Computed values

Ge₃Sb₄ (#227) was studied in DFT-PBE, where its volume equals 29.4 Å³/atom. In₂HfZrSi₂ (#164) was studied in DFT-r2SCAN, where its DOS within ~0.2 eV of E_F equals 0.674 states/eV per atom. Ba₃SrTe₄ (#221) (-1% uniaxial strain along [110]) was studied in DFT-PBEsol, where its volume equals 40.4 Å³/atom. InN (#187) was studied in PET-MAD-S 1.6 (machine-learned potential), where its E_f equals 0.41 eV/atom. Experimentally, InN (wurtzite, P63mc) has a formation enthalpy of -4.6 kcal/mol (298 K). Within DFT-PBE, Mn₃GaP (#221) (remark: not the ground state) is found to have a magnetic moment per atom of 1.98 μB per atom. SiPbN₂F₂ (#65) (at 2.5 GPa) was studied in DFT-PBEsol, where its d_max from Pb to its first coordination shell equals 2.013 angstrom and its volume strain ε_V equals -1.605 %. Within DFT-PBEsol, CdBeSSe (#156) is found to have a lowest optical-branch frequency at the BZ center (negative for an imaginary mode) of 72.60 cm⁻¹. Pb2Sn2TeSSe2 (P4/mmm) (-0.75% biaxial strain in the (100) plane) was studied in DFT-r2SCAN, where its unit-cell edge length c equals 36.59 angstrom, its theoretical density equals 6.969 g/cm^3, its average distance from each atom to its closest neighbor equals 3.000 angstrom, its smallest first-neighbour distance of lead equals 2.882 angstrom, its d_max from Pb to its first coordination shell equals 3.198 angstrom and its strain perpendicular to the (100) plane equals 0.537 %. Within GW (G0W0@PBE), CsAuSe (#63) is found to have a computed E_g of 3.04 eV. Within DFT-PBE, Co₂Ni₂GeSi₃ (#6) is found to have a volume of 12.4 Å³/atom. In₂GaAlSb₄ (#6) was studied in DFT-PBEsol, where its bulk modulus B_0 equals 46 GPa. Within DFT-PBE, vaterite CaCO₃ (Ama2 model) (+2% biaxial strain in the (001) plane) is found to have a d_max from Ca to its first coordination shell of 2.469 angstrom and a strain perpendicular to the (001) plane of -2.299 %. SnGeSi₄P₈ (#6) was studied in DFT-PBE, where its DOS within ~0.4 eV of E_F equals 0.193 states/eV per atom. Within DFT-PBE, SiGe₅Sb₈ (#6) is found to have an E_f of 0.24 eV/atom. Within r2SCAN+rVV10, Ti3Si3C5 (Cm) (remark: doubtful: it includes the strain energy of another functional's geometry) is found to have an E_f of -0.11 eV/atom. cubic CsPbF3 (Pm-3m) was studied in HSE06@PBE, where its computed E_g equals 3.66 eV. Within DFT (LDA), HfZr₂SiO₈ (#82) (remark: doubtful) is found to have an electron band mass of 2.60 m0. Within SevenNet-l3i5 (machine-learned potential), Ti₃Ir₃GeSi₂ (#189) (at 12 GPa) is found to have a volume of 14.4 Å³/atom. PtS₂ (#186) was studied in PBE+D3(BJ), where its lowest optical-branch frequency at the BZ center (negative for an imaginary mode) equals 31.63 cm⁻¹. SrFeCO₂ (#123) was studied in DFT-PBEsol, where its E_f equals -0.82 eV/atom. Within DFT-PBEsol, MnPtSb (P-43m) is found to have a computed E_g of 0.00 eV. Co2PdNi2 (R-3m) (+2% biaxial strain in the (0001) plane) was studied in DFT-PBEsol, where its strain perpendicular to the (0001) plane equals -1.263 %. Pd₄Al₃Sn (#146) was studied in PET-MAD-S 1.6 (machine-learned potential), where its E_f equals -0.77 eV/atom. GeSi₁₁C₂ (#160) (-1.2% biaxial strain in the (0001) plane) was studied in DFT-PBEsol, where its volume equals 17.0 Å³/atom. Within DFT-PBEsol, CaSbO₃ (#221) is found to have an E_f of -1.85 eV/atom. Ba₂OsAlO₆ (#225) was studied in DFT-r2SCAN (remark: not the ground state), where its Poisson's ratio from the Hill-averaged bulk and shear moduli equals 0.264, its longitudinal sound velocity v_l (polycrystalline) equals 6.325 km s⁻¹, its isotropic aggregate V_S equals 3.581 km s⁻¹ and its θ_D from elastic constants equals 512.4 K. HfZrO₄ (#115) (+2.4% uniaxial strain along [001]) was studied in HSE06@PBE, where its computed lowest direct band-gap energy E_dir equals 6.454 eV. Rb3La2P3 (R-3m) was studied in PET-OMAD-S (machine-learned potential), where its C11 equals 30.10 GPa, its C12 equals 14.84 GPa, its C13 equals 7.87 GPa, its C33 equals 25.94 GPa and its C44 equals -1.13 GPa. GeFe₂O₄ (#121) was studied in DFT-PBEsol (remark: not the ground state; doubtful: it includes the strain energy of another functional's geometry), where its E_f equals -1.13 eV/atom. Within MACE-MPA-0 (machine-learned potential), Ta2NbN3 (Imm2) (+1.2% biaxial strain in the (001) plane) is found to have a volume of 11.5 Å³/atom. Within MACE-MPA-0 (machine-learned potential), Pb2HfTiO6 (I4mm) is found to have a lowest optical-branch frequency at the BZ center (negative for an imaginary mode) of -46.34 cm⁻¹. 2H-AlN was studied in DFT (LDA), where its average high-frequency dielectric constant equals 4.530, its directionally averaged long-wavelength refractive index equals 2.128 and its refractive index difference n_e − n_o equals 0.051. Measurements on it find an electronic permittivity of 4.6 and a refractive index of 2.2.